Computed values

monoclinic HfO2 in P21/c, Sc on Hf's site next to W on Hf's site, charge 0, spin 1/2, about C1 symmetry, nucleus: O with 1 W at 2.13 Å and 3 Hf at 2.17 to 2.28 Å, 2.13 Å from the atom with the most spin by DFT-HSE06 -> ¹⁷O A-tensor eigenvalue of smallest magnitude 3.83 MHz, ¹⁷O HFC principal value Aii (second largest in magnitude) 5.53 MHz, ¹⁷O principal hyperfine coupling constant (largest in magnitude) -10.6 MHz, core contribution to the ¹⁷O Fermi contact term 2.38 MHz
monoclinic ZrO2, Nb–Hf defect pair (Nb_Zr–Hf_Zr), charge -1, spin 1, about C1 symmetry, nucleus: O with 3 Zr at 2.13 to 2.24 Å and 1 Nb at 2.21 Å, 2.21 Å from the atom with the most spin by DFT-HSE06 -> ¹⁷O A-tensor eigenvalue of smallest magnitude 1.44 MHz, ¹⁷O HFC principal value Aii (second largest in magnitude) -3.83 MHz, ¹⁷O principal hyperfine coupling constant (largest in magnitude) 4.30 MHz, core contribution to the ¹⁷O Fermi contact term 1.00 MHz